{"formula": "amorphous In-Ga-Zn-O (In:Ga:Zn = 2:1:2)", "case": "O atom (bonded to 4 In; 3.40 Å from the defect) at an O vacancy holding two H (charge 0; as two H on metals; the missing O was bonded to 1 In, 1 Ga and 1 Zn; nearest metals Ga at 1.7 Å, Zn at 2.1 Å, In at 2.2 Å, Zn at 3.4 Å and Ga at 3.5 Å)", "xc": "LAK on r²SCAN geometries", "remark": "such values missed their lab check; a learned potential made the glass", "quadrupole coupling C_Q of ¹⁷O [MHz]": -2.33}
{"formula": "adsorbed Fe6 cluster on an α-cristobalite SiO2(101) slab with areal densities of 2.4 nm⁻² for OSi(CH3)3 and 2.4 nm⁻² for OH", "case": "lowest-lying isomer found, unreacted with the support", "xc": "HSE06+D3(BJ)//r²SCAN+rVV10", "remark": "the same calculation in r2SCAN+rVV10 missed its lab check; may include a change of the surface itself; an atom lies within the surface; includes the cost of raising sunken adatoms to the surface; rests on an intact structure that is metastable against reacting with the surface", "binding energy per atom against isolated adatoms (positive if bound) [eV]": 1.23}
{"formula": "C (carbon)", "sg": "Fd-3m", "case": "S_{C}–B_{C} pair, charge 0, spin 1/2, about Cs symmetry, nucleus: C with 3 C at 1.51 to 1.54 Å and 1 S at 1.76 Å, 1.76 Å from the atom with the most spin", "xc": "DD-PBE0 on HSE06 geometries", "isotropic ¹³C hyperfine coupling a [MHz]": 114, "axial ¹³C hyperfine coupling b (A∥ = a + 2b) [MHz]": 6.29, "net spin on the atom (in its Voronoi cell) [electrons]": 0.060}
{"formula": "4H-silicon carbide", "case": "V_{Si}–N_{C} pair, hk configuration, C(h) and Si(k) sites, total magnetic moment 1 μ_B for q = -2 and 0 μ_B for q = -3", "xc": "HSE06", "transition level above valence band (-2/-3) [eV]": 2.69, "transition level below conduction band (-2/-3) [eV]": 0.45}
{"formula": "ordered monolayer of NbOI2-type NbOClBr with alternating Cl and Br bridges whose metals pair up across Cl", "case": "in a form with the metals paired across the other halogen, from a polar start, on its own relaxed lattice", "xc": "r²SCAN+rVV10", "remark": "not checked against measurements", "energy relative to the polar form [meV per 8-atom cell]": 12.61}
{"formula": "a bilayer of WSiGeN4 (N-Si-N-W-N-Ge-N from the bottom) in AbBcBbA BcCaCcB stacking", "case": "sites lettered from the bottom, anions in capitals", "xc": "HSE06-D3(BJ) on r²SCAN+rVV10 geometries", "remark": "not checked against measurements", "electrostatic potential step (vacuum above minus below) [mV]": -909.5}
{"formula": "reaction Al(C2H5)2(acac)* → Al(C2H5)(acac)* + C2H5* on Al/Ru-terminated RuAl(110)", "case": "acac: acetylacetonate", "xc": "rev-vdW-DF2", "remark": "this method missed its lab check", "activation barrier from the adsorbed reactant [eV]": 0.07, "energy of the transition state relative to the gas-phase reactant [eV]": -2.47}
{"formula": "TiN (titanium nitride)", "sg": "Fm-3m", "case": "step B, running along a close-packed row and exposing a triangular microfacet, on the titanium-terminated (111) surface, single-height unreconstructed steps separated by 6.0 Å terraces on (331), edge termination ranked second in stability by PBEsol at the centre of the chemical potential window, lowest coordination number 2 on Ti, 0.33 N atoms missing per period with respect to bulk and terraces", "xc": "RPBE on rescaled PBEsol geometries", "remark": "the same calculation in r2SCAN+rVV10 missed its lab check; the unreconstructed terrace may be unstable against steps", "step formation energy per period (chemical potentials midway between the pure elements' limits) [meV]": 674, "step formation energy per length (chemical potentials midway between the pure elements' limits) [meV/Å]": 222.6, "step formation energy per period (Ti-rich, at pure Ti's chemical potential) [meV]": 162, "step formation energy per period (N-rich, at pure N's chemical potential) [meV]": 1185}
{"formula": "bare rutile SnO2(110)", "case": "ordered monolayer of the sulfonic acid C8H18O3S (R-SO3H → RSO3* + H*, R = octyl, H* on a surface anion), 4.66 molecules per square nanometre, with 2 in the computational cell", "xc": "rev-vdW-DF2", "remark": "not checked against measurements; sensitive to the slab's thickness; not every molecule is bonded to the surface", "reaction energy per molecule (from the uncoated surface and the gas, negative if favourable) [eV]": -2.65, "reaction energy per area (from the uncoated surface and the gas, negative if favourable) [eV/nm²]": -12.3}
{"formula": "bare Pt(111)", "case": "ordered monolayer of the carboxylic acid C7H6O2 (R-COOH → RCOO* + ½ H2, R = phenyl), 3.75 molecules per nm², 1 per cell", "xc": "rev-vdW-DF2", "remark": "this kind of calculation missed its lab check", "monolayer thickness (from the uncoated surface's top atom to the molecules', not counting H) [Å]": 6.9}
{"formula": "c-boron nitride", "case": "V_{B}–Si_{B} pair, charge 0, spin 1, about Cs symmetry, nucleus: B with 4 N at 1.52 to 1.58 Å, 1.52 Å from the atom with the most spin", "xc": "r²SCAN on HSE06 geometries", "remark": "in a test radical the isotropic part was over 25% off the all-electron value", "isotropic ¹¹B hyperfine coupling a [MHz]": -11.6, "axial ¹¹B hyperfine coupling b (A∥ = a + 2b) [MHz]": 1.35}
{"formula": "bare (101) surface of anatase TiO2", "case": "C atom (in C8H24N4Ta; bonded to 3 H and N; C-N 1.47 Å; one of 6 alike) of the adsorbed product of the step Ta(NMe2)5 → Ta(NMe2)4* + NMe2*, 0.86 nm⁻² coverage", "xc": "PBEsol ΔSCF on r²SCAN+rVV10 geometries", "remark": "its lab check passed, but had no case like this; the product may have lower forms", "core-level C 1s binding energy (from the vacuum level of the adsorbate-free surface, calibrated to one measured line) [eV]": 290.70}